α-Ga2O3 (R-3c), no spin by r²SCAN -> calculated direct band gap 3.81 eV [expt.: Ga2O3 (α (corundum), R-3c): smallest direct gap = 5.3 eV]
Sr<sub>3</sub>Ga<sub>3</sub>N<sub>5</sub> (P-1) by HSE -> calculated direct band gap 2.56 eV
Sr<sub>4</sub>Zr<sub>3</sub>O<sub>10</sub> (Fmm2) by HSE -> calculated direct band gap 5.19 eV, calculated band gap including spin-orbit coupling 4.85 eV
Sm3Ga5O12 (Ia-3d) by HSE (remark: 4f levels left out) -> calculated direct band gap 5.11 eV
alpha-PbO2 (Pbcn) by HSE -> calculated direct band gap 0.20 eV
AgCuHgSnTe<sub>4</sub> (I-4) by HSE -> calculated direct band gap 0.29 eV, calculated band gap including spin-orbit coupling 0.00 eV
AgSn<sub>12</sub>Si<sub>16</sub>P<sub>3</sub> (P1) by HSE -> calculated direct band gap 0.25 eV, calculated band gap including spin-orbit coupling 0.15 eV
CuN3 (I41/amd) by HSE -> calculated direct band gap 2.04 eV [expt.: CuN3 (I41/a): band gap = 4.17 eV]